Calculated properties

Within HSE06@PBE, a trigonal magnesium cadmium sulfide MgCdS2(11-20) slab (space group P3m1) (6.0 Å thick film) is found to have an electron affinity of 3.2 eV.
A nanosheet of rhombohedral lead tin iodide PbSnI6 (space group R3) (1 layer thick) was studied in HSE03, where its computed smallest direct gap equals 1.397 eV.
Within DFT (LDA), a nanosheet of 2H-LaBr2 (space group P6_3/mmc) (number of layers: 2) is found to have a cleavage energy of 0.1 J/m2.
P incorporated on the Se sublattice in monoclinic SnSSe (space group P2/m) (sublattice concentration 1/8) was studied in r2SCAN+D3(BJ), where its lattice constant a equals 5.956 Å, its lattice constant b equals 3.764 Å, its lattice constant c equals 6.503 Å, its mean distance from the doped site to its 3 nearest neighbours equals 2.583 Å and its change in volume per atom equals -1.659 %.
a tetragonal hafnium zirconium carbide HfZrC2(110) slab (space group P4/mmm) (9.3 Å thick film) was studied in DFT (LDA), where its work function equals 4.1 eV.
monoclinic CoAl7 intermetallic (space group P2/m) was studied in PET-OMat-S (machine-learned potential) (remark: without LO-TO splitting), where its highest zone-center phonon equals 399 cm-1.
orthorhombic titanium cobalt nickel silicide TiCo2NiSi2 (space group Pmc2_1) was studied in DFT-PBEsol, where its density of states within about 0.4 eV of the Fermi level equals 0.682 states/eV per atom.
a B1 InN(001) slab (16.3 Å thick film) was studied in DFT-PBEsol (remark: doubtful), where its work function equals 4.3 eV.
Within DFT-PBEsol, tetragonal manganese iron germanide MnFeGe4 (space group I422) is found to have a formation energy of -0.2 eV/atom.
Within HSE06@PBE, a nanosheet of monoclinic SnPtS2Se2 (space group Pm) (1 layer thick) is found to have a computed smallest direct gap of 2.011 eV.
A nanosheet of monoclinic HfSSe (space group P2_1/m) (number of layers: 2) was studied in HSE06@PBE, where its ionization potential equals 6.2 eV.
a tetragonal Cd2ZnS2Se(100) slab (space group I-4m2) (4.1 Å thick film) was studied in rev-vdW-DF2, where its ionization potential equals 5.7 eV.